Calculated properties

SiH2I2 on Si-terminated tetragonal MoSi2(112) with 14.5 preadsorbed F atoms per nm² (simulation cell of 1.24 nm² in the surface plane) was studied in r2SCAN+rVV10//rev-vdW-DF2 (remark: the same calculation in rev-vdW-DF2 missed its lab check on clean surfaces; the surface itself rearranges; an adsorbed state may be short-lived; the layer has a lower arrangement that the search missed; may include a further rebuilding of the surface), where its adsorption energy, with more negative values meaning stronger binding equals -0.44 eV and its ΔE_ads relative to the clean surface (positive = weaker adsorption) equals 0.21 eV.
Within optB88-vdW//rev-vdW-DF2, SiCl4/NbSi2(10-12) (Si termination, CH3O precoverage 3.9 nm⁻²) (simulation cell of 1.53 nm² in the surface plane) (remark: the same calculation in rev-vdW-DF2 missed its lab check on clean surfaces) is found to have an adsorption energy, with more negative values meaning stronger binding of -0.55 eV and a ΔE_ads relative to the clean surface (positive = weaker adsorption) of -0.03 eV.
Within r2SCAN+rVV10, Hf(NMe2)4 adsorbed on fluorinated anatase TiO2(101), with 5.2 terminal F and 5.2 bridging F per nm² (molecular adsorbate, areal density 0.86 nm⁻²) (remark: not checked against measurements; the gap nearly closes, so it's sensitive to the cell and method; at best metastable, as a reacted form is lower in r2SCAN+rVV10) is found to have an Ead (negative values indicate attraction to the surface) of -1.95 eV.
Hf(NMe2)4 adsorbed on hydroxylated tetragonal SrTiO3(001), SrO-ended, with 3.3 OH that bridge two Sr and 3.3 lattice OH per nm² (coverage 0.83 per nm², intact) was studied in rev-vdW-DF2//r2SCAN+rVV10 (remark: not checked against measurements; the real surface's reconstruction is left out; the surface is metastable, as it has a lower form; a bond of the surface opens), where its Ead (negative values indicate attraction to the surface) equals -1.47 eV.
Within r2SCAN+rVV10//rev-vdW-DF2, SiF3CH3/NiSi(010) (Ni/Si-terminated, axis convention b < a < c) (remark: the same calculation in rev-vdW-DF2 missed its lab check) is found to have an adsorption energy, with more negative values meaning stronger binding of -0.33 eV and an E_form using CH4, SiH4, HF and H2 gases as references of -4.45 eV.
EtOH adsorbed on bare TaC(100) (molecular adsorbate, areal density 0.78 nm⁻²) was studied in vdW-DF2 (remark: the same calculation in r2SCAN+rVV10 missed its lab check), where its Ead (negative values indicate attraction to the surface) equals -0.80 eV.
MoO2Cl2 on pristine WC(0001) with an outermost W layer (molecular adsorbate, areal density 1.14 nm⁻²) was studied in rev-vdW-DF2 (remark: the same calculation in r2SCAN+rVV10 missed its lab check; partly dissociated, with a bond stretched by over 18%; at best metastable, as a reacted form is lower in r2SCAN+rVV10), where its Ead (negative values indicate attraction to the surface) equals -4.11 eV.
MoF6 adsorbed on Mo(321) precovered with 5.4 Al per nm² (1.11 nm² cell) was studied in RPBE//rev-vdW-DF2 (remark: the same calculation in rev-vdW-DF2 missed its lab check on clean surfaces), where its adsorption energy, with more negative values meaning stronger binding equals -1.68 eV.
RuCp2 adsorbed on GaN(10-10), with one NH2 on each top Ga and one H on each top N (coverage 1.01 per nm², intact) was studied in RPBE-D3//r2SCAN+rVV10 (remark: not checked against measurements), where its Ead (negative values indicate attraction to the surface) equals -0.61 eV.
CH3OH adsorbed on (111)-oriented iridium after prior adsorption of 1.9 C₅H₅ groups per nm² (simulation cell of 1.61 nm² in the surface plane) was studied in r2SCAN+rVV10//rev-vdW-DF2 (remark: the same calculation in rev-vdW-DF2 missed its lab check on clean surfaces; the layer has a lower arrangement that the search missed), where its adsorption energy, with more negative values meaning stronger binding equals -0.64 eV.
Within r2SCAN+rVV10//rev-vdW-DF2, HCOOH adsorbed on Rh(211) precovered with 9.4 CO per nm² (1.07 nm² cell) (remark: the same calculation in rev-vdW-DF2 missed its lab check on clean surfaces; the slab's lower magnetic state isn't used) is found to have an adsorption energy, with more negative values meaning stronger binding of -1.02 eV and a ΔE_ads relative to the clean surface (positive = weaker adsorption) of 0.17 eV.
Within optB88-vdW//rev-vdW-DF2, SiFI3 adsorbed on Co/Si-terminated CoSi2(110) (remark: the same calculation in rev-vdW-DF2 missed its lab check) is found to have an adsorption energy, with more negative values meaning stronger binding of -1.10 eV and an E_form using HF, SiH4, HI and H2 gases as references of -4.38 eV.
EtOH adsorbed on bare Re(0001) (coverage 0.95 per nm², intact) was studied in r2SCAN+rVV10 (remark: this method missed its lab check), where its Ead (negative values indicate attraction to the surface) equals -0.99 eV.
Within rev-vdW-DF2//r2SCAN+rVV10, iPrOH adsorbed on a free monolayer of WS2 (molecular adsorbate, areal density 0.72 nm⁻²) (remark: not checked against measurements) is found to have an Ead (negative values indicate attraction to the surface) of -0.31 eV.
Within ωB97M-V//r2SCAN+rVV10, adsorbed TiI4 on Si(111):H with every surface Si site bearing one H (molecular adsorbate, areal density 0.87 nm⁻²) (remark: not checked against measurements) is found to have an Ead (negative values indicate attraction to the surface) of -0.56 eV.
Within rev-vdW-DF2, the cyclic adsorbate cyclo[CH2CH2CH2CH2CH2CH2] on a Pt(111) slab (remark: this method missed its lab check) is found to have an adsorption energy, with more negative values meaning stronger binding of -0.76 eV and an E_form using CH4 gas and H2 gas as references of 3.05 eV.
CH3(ads) on CH2CHCH2-precovered Ru(0001) with a CH2CHCH2 areal density of 2.9 × 10^14 cm⁻² (simulation cell of 1.02 nm² in the surface plane) was studied in rev-vdW-DF2 (remark: this method missed its lab check on clean surfaces), where its adsorption energy, with more negative values meaning stronger binding equals -2.33 eV and its ΔE_ads relative to the clean surface (positive = weaker adsorption) equals 0.16 eV.
SiMe3Cl adsorbed on bare rutile GeO2(110) (molecular adsorbate, areal density 0.93 nm⁻²) was studied in RPBE-D3//r2SCAN+rVV10 (remark: not checked against measurements; depends on the slab's thickness; at best metastable, as a reacted form is lower in r2SCAN+rVV10), where its Ead (negative values indicate attraction to the surface) equals -0.74 eV.
Within rev-vdW-DF2, CH3CCC(CH3)O on the Al/Rh-terminated (110) surface of RhAl at an initial O coverage of 5.9 atoms nm⁻² (simulation cell of 1.01 nm² in the surface plane) (remark: this method missed its lab check on clean surfaces; the surface itself rearranges) is found to have an adsorption energy, with more negative values meaning stronger binding of -3.04 eV and a ΔE_ads relative to the clean surface (positive = weaker adsorption) of -0.24 eV.
Within rev-vdW-DF2, Al(CH3CH(CH2)CH3)2(CH3) adsorbed on Al-terminated D023-ZrAl3(110) (remark: this method missed its lab check; some starts fell apart, so it may be short-lived) is found to have an adsorption energy, with more negative values meaning stronger binding of -1.45 eV and a formation energy E_f with respect to solid aluminum and gaseous CH4 and H2 of 4.44 eV.
Within rev-vdW-DF2//r2SCAN+rVV10, HCOOH adsorbed on amorphous HfO2 (F: 6.7 nm⁻²) (molecular adsorbate, areal density 0.84 nm⁻²) (remark: not checked against measurements; one small patch, and a learned potential made the glass; the surface is metastable, as it has a lower form; at best metastable, as a reacted form is lower in r2SCAN+rVV10; a bond of the surface opens) is found to have an Ead (negative values indicate attraction to the surface) of -1.38 eV.
Within HSE06-D3//r2SCAN+rVV10, GeH4 adsorbate on hydroxylated hexagonal wurtzite ZnO(10-10) with surface densities of 3.0 nm⁻² terminal OH, 3.0 nm⁻² bridging OH and 3.0 nm⁻² H2O (molecular adsorbate, areal density 0.75 nm⁻²) (remark: not checked against measurements) is found to have an Ead (negative values indicate attraction to the surface) of -0.34 eV.
Within RPBE//rev-vdW-DF2, Al(CH3CH(CH2)CH3)3 adsorbed on Al-terminated RuAl(100) precovered with 1.9 Me-amd per nm² (1.61 nm² cell, Me-amd: N,N'-dimethylacetamidinate) (remark: the same calculation in rev-vdW-DF2 missed its lab check on clean surfaces) is found to have an adsorption energy, with more negative values meaning stronger binding of 2.10 eV and a ΔE_ads relative to the clean surface (positive = weaker adsorption) of 1.89 eV.
CH3F on the mixed silicon/titanium-terminated Ti5Si3 (0001) surface was studied in RPBE//rev-vdW-DF2 (remark: the same calculation in rev-vdW-DF2 missed its lab check; the program warned about an electronic state), where its adsorption energy, with more negative values meaning stronger binding equals -0.13 eV and its energy of formation from CH4(g), HF(g) and H2(g) equals 1.08 eV.
MoF6/Mo3Si(110) (Si termination, N(CH3)2 precoverage 3.0 nm⁻²) (simulation cell of 1.35 nm² in the surface plane) was studied in RPBE//rev-vdW-DF2 (remark: the same calculation in rev-vdW-DF2 missed its lab check on clean surfaces; the layer rearranges into a higher form than its reference, and a lower one may exist), where its adsorption energy, with more negative values meaning stronger binding equals -0.68 eV and its ΔE_ads relative to the clean surface (positive = weaker adsorption) equals 0.58 eV.
Within r2SCAN+rVV10, adsorbed WF6 on Ge(111):H with every surface Ge site bearing one H (molecular adsorbate, areal density 0.80 nm⁻²) (remark: not checked against measurements; the gap nearly closes, so it's sensitive to the cell and method) is found to have an Ead (negative values indicate attraction to the surface) of -0.25 eV.
Within r2SCAN+rVV10//rev-vdW-DF2, the CH4 adsorbate on the CoAl(110) slab with mixed Al–Co termination and a pre-existing adlayer of 7.7 CH3 units per nm² (simulation cell of 0.91 nm² in the surface plane) (remark: the same calculation in rev-vdW-DF2 missed its lab check on clean surfaces; the slab's lower magnetic state isn't used) is found to have an adsorption energy, with more negative values meaning stronger binding of -0.15 eV and a ΔE_ads relative to the clean surface (positive = weaker adsorption) of -0.02 eV.
Within optB88-vdW//rev-vdW-DF2, Ti(C6H6)2 on the Si-terminated TiSi2(111) slab (Strukturbericht C54, initial I adatom density 5.5 per nm²) (simulation cell of 1.82 nm² in the surface plane) (remark: the same calculation in rev-vdW-DF2 missed its lab check on clean surfaces) is found to have an adsorption energy, with more negative values meaning stronger binding of -1.42 eV.
Within optB88-vdW//rev-vdW-DF2, Si2H6(ads) on CoSi(100) (Co/Si-terminated, precovered with Cp at 1.9 × 10¹⁴ cm⁻²) (simulation cell of 1.56 nm² in the surface plane) (remark: the same calculation in rev-vdW-DF2 missed its lab check on clean surfaces; it may split as it lands) is found to have an adsorption energy, with more negative values meaning stronger binding of -2.15 eV.
Within optB88-vdW//rev-vdW-DF2, Ni(CH2CHCH2)2 adsorbed on Si-terminated NiSi2(111) precovered with 7.8 Cl per nm² (simulation cell of 1.15 nm² in the surface plane) (remark: the same calculation in rev-vdW-DF2 missed its lab check on clean surfaces; it may split as it lands) is found to have an adsorption energy, with more negative values meaning stronger binding of -0.76 eV.
Within optB88-vdW//rev-vdW-DF2, CH3 adsorbed on Si-terminated PtSi(011) (axes b < a < c) precovered with 3.8 CH3 per nm² (simulation cell of 1.58 nm² in the surface plane) (remark: the same calculation in rev-vdW-DF2 missed its lab check on clean surfaces) is found to have an adsorption energy, with more negative values meaning stronger binding of -2.90 eV and a ΔE_ads relative to the clean surface (positive = weaker adsorption) of 0.09 eV.
Al(C2H5)3 adsorbed on Al-terminated γ-TiAl(110) precovered with 17.5 Al per nm² (simulation cell of 1.37 nm² in the surface plane) was studied in r2SCAN+rVV10//rev-vdW-DF2 (remark: the same calculation in rev-vdW-DF2 missed its lab check on clean surfaces; the slab's lower magnetic state isn't used), where its adsorption energy, with more negative values meaning stronger binding equals -1.19 eV.